formula	symmetry	case	functional	remark	result
orthorhombic NbW2MoB4	Amm2	-	PBEsol	-	density of states N(E) averaged over approximately E_F ± 0.2 eV 0.353 states/eV per atom; Voigt–Reuss–Hill shear modulus 210.9 GPa; modulus of elasticity (Hill average) 521.6 GPa; VRH Poisson's ratio 0.237; aggregate compressional wave velocity V_P 7.162 km s⁻¹; polycrystalline shear wave velocity 4.206 km s⁻¹
orthorhombic LaCo3Pd2	Cmmm	-2% uniaxial strain parallel to [010]	HISS	-	density of states N(E) averaged over approximately E_F ± 0.2 eV 0.288 states/eV per atom; degree of spin polarisation around E_F -9.81 %; maximum local spin moment 2.243 μB; energy relative to the unstrained structure 2.940 meV/atom; axial stress under uniaxial loading (tensile positive) -2.598 GPa
monoclinic FeNi2Te4	C2/m	ε_biax = +1% in the (001) plane	r2SCAN	-	density of states N(E) averaged over approximately E_F ± 0.2 eV 0.706 states/eV per atom; energy relative to the unstrained structure 1.971 meV/atom; direction-averaged in-plane stress σ_ip (positive for tension) 1.566 GPa
Pd5Mg	P-62m	-	r2SCAN	doubtful	density of states N(E) averaged over approximately E_F ± 0.2 eV 1.116 states/eV per atom
tetragonal YPd3Ga4	P4/mmm	-	r2SCAN+SOC	-	density of states N(E) averaged over approximately E_F ± 0.2 eV 0.459 states/eV per atom
tetragonal ZrNbSb	I4/mmm	ε_biax = -1% in the (100) plane	PBEsol	-	density of states N(E) averaged over approximately E_F ± 0.2 eV 0.551 states/eV per atom; energy relative to the unstrained structure 1.830 meV/atom; direction-averaged in-plane stress σ_ip (positive for tension) -1.404 GPa
orthorhombic Nb5Pt	Cmmm	-	HSE06	-	density of states N(E) averaged over approximately E_F ± 0.2 eV 0.625 states/eV per atom; Voigt–Reuss–Hill shear modulus 70.16 GPa; modulus of elasticity (Hill average) 189.2 GPa; VRH Poisson's ratio 0.348; aggregate compressional wave velocity V_P 5.325 km s⁻¹; polycrystalline shear wave velocity 2.571 km s⁻¹
tetragonal CaZnPN	P4/nmm	-	HSE03	-	density of states N(E) averaged over approximately E_F ± 0.2 eV 0.108 states/eV per atom